First-principles data

According to GGA-PBEsol, trigonal GeSeO in P3_1 has a harmonic mean of the directional hole effective masses of 0.966 m0, a shear modulus (VRH average) of 19.39 GPa, a Young's modulus (Voigt–Reuss–Hill average) of 48.74 GPa, an elastic stiffness coefficient c11 of 50.00 GPa and an elastic stiffness coefficient c12 of 20.62 GPa.